Simulation summary

Task: estimate the DFT (LDA) result for CdTe (cadmium telluride) [No. 139].
Answer: density of states within about 0.2 eV of the Fermi level 0.338 states/eV per atom and mean Fermi velocity 6.093 10⁵ m/s

Q: What does DFT (LDA) give for TaRu [Cmcm]?
A: The density of states within about 0.2 eV of the Fermi level is 0.661 states/eV per atom and the mean Fermi velocity is 4.087 10⁵ m/s.

Q: What does DFT-PBEsol give for Cu₃Tl₂SeS [No. 160]?
A: The density of states within about 0.2 eV of the Fermi level is 0.237 states/eV per atom, the shear modulus (Hill average) is 18.38 GPa, the Young's modulus (Hill average) is 47.49 GPa, the elastic constant C11 is 61.01 GPa, the elastic constant C12 is 28.81 GPa and the elastic constant C13 is 24.16 GPa.

Task: estimate the DFT-PBEsol result for KRhF₆ [No. 148].
Answer: density of states within about 0.2 eV of the Fermi level 0.839 states/eV per atom, spin polarisation near the Fermi level -99.98 % and largest spin moment on one atom 1.181 μB

Q: What does optB88-vdW give for Nb₆MoRu [No. 47]?
A: The density of states within about 0.2 eV of the Fermi level is 0.699 states/eV per atom.

Task: estimate the r2SCAN+SOC result for Lu₃Ru₂Zn₄ [No. 12] (constrained to the La₃Ru₂Zn₄ lattice).
Answer: density of states within about 0.2 eV of the Fermi level 0.508 states/eV per atom

Task: estimate the r2SCAN+SOC result for CaIrGaSn [No. 36] (at a pressure of 2 GPa).
Answer: density of states within about 0.2 eV of the Fermi level 0.440 states/eV per atom

Task: estimate the DFT-HSE06 result for Pb₂Ge₃C [No. 156].
Answer: density of states within about 0.2 eV of the Fermi level 0.129 states/eV per atom

Q: What does DFT-r2SCAN give for ErPdAs [No. 216]?
A: The density of states within about 0.2 eV of the Fermi level is 2.320 states/eV per atom, the mean Fermi velocity is 0.325 10⁵ m/s, the spin polarisation near the Fermi level is -97.34 % and the largest spin moment on one atom is 2.871 μB.

Task: estimate the DFT-PBEsol result for Ni₆IrPt [No. 123].
Answer: density of states within about 0.2 eV of the Fermi level 1.698 states/eV per atom, spin polarisation near the Fermi level -16.76 % and largest spin moment on one atom 0.467 μB

Task: estimate the DFT-PBEsol result for Y₄Rh₂Co₂BC [No. 139] (ε = -1.5% along [001], all other strain components zero).
Answer: density of states within about 0.2 eV of the Fermi level 0.806 states/eV per atom, spin polarisation near the Fermi level -3.71 %, largest spin moment on one atom 0.108 μB, energy relative to the unstrained cell 4.107 meV/atom and uniaxial stress, positive in tension -4.927 GPa

Q: What does DFT-HSE06 give for PdPtB [No. 10] (ε_biax = +0.75% in the (001) plane)?
A: The density of states within about 0.2 eV of the Fermi level is 0.208 states/eV per atom, the energy relative to the unstrained cell is 0.859 meV/atom and the mean in-plane stress, positive in tension is 1.378 GPa.

Q: What does MS1 give for fluorite-type PtSn₂ (ε_biax = +1.5% in the (111) plane)?
A: The density of states within about 0.2 eV of the Fermi level is 0.326 states/eV per atom, the mean Fermi velocity is 8.871 10⁵ m/s, the energy relative to the unstrained cell is 5.285 meV/atom and the mean in-plane stress, positive in tension is 2.464 GPa.

Task: estimate the rSCAN result for BaCuZn2 [R3m].
Answer: density of states within about 0.2 eV of the Fermi level 0.555 states/eV per atom, mean Fermi velocity 5.639 10⁵ m/s and energy relative to the Cmcm structure 4.10 meV/atom

Q: What does DFT-r2SCAN give for Y₃PdZn₂ [No. 123] (ε = +2.4% along [001], all other strain components zero)?
A: The density of states within about 0.2 eV of the Fermi level is 0.651 states/eV per atom, the energy relative to the unstrained cell is 4.001 meV/atom and the uniaxial stress, positive in tension is 2.522 GPa.

Q: What does DFT (LDA) give for Ti5Ge2Si3 [P2/m] (at 1.5 GPa) (remark: doubtful)?
A: The density of states within about 0.2 eV of the Fermi level is 0.570 states/eV per atom.